DFT results

DFT (PBEsol) run on an SnS-type monolayer of SnSiSSe (Si and Se above, Sn and S below), relaxed from a polar start (remark: not checked against measurements; another form is lower than the polar one) finished: lattice period along the armchair axis = 4.137 Å, lattice constant along the zigzag direction = 3.901 Å, thickness between the outermost atomic planes = 2.66 Å, off-center displacement of the metal ions along the armchair axis = 0.298 Å, 2D polarisation P_∥ parallel to the layer = 313 pC/m, out-of-plane electrostatic potential difference Δφ, vacuum above minus below = -0.862 V
DFT (PBEsol) run on SnS-type monolayer of Pb2SSe (Pb and S above, Pb and Se below), optimized after seeding polar displacements (remark: not checked against measurements; it has no polar well) finished: lattice period along the armchair axis = 4.254 Å, lattice constant along the zigzag direction = 4.254 Å, thickness between the outermost atomic planes = 2.78 Å, off-center displacement of the metal ions along the armchair axis = 0.004 Å, out-of-plane electrostatic potential difference Δφ, vacuum above minus below = 0.090 V
DFT (PBEsol) run on monolayer SnGeSeTe in the SnS structure (Ge, Se above, Sn, Te below), optimized after seeding polar displacements (remark: not checked against measurements; another form is lower than the polar one) finished: lattice period along the armchair axis = 4.526 Å, lattice constant along the zigzag direction = 4.176 Å, thickness between the outermost atomic planes = 2.82 Å, off-center displacement of the metal ions along the armchair axis = 0.358 Å, 2D polarisation P_∥ parallel to the layer = 304 pC/m, out-of-plane electrostatic potential difference Δφ, vacuum above minus below = -0.345 V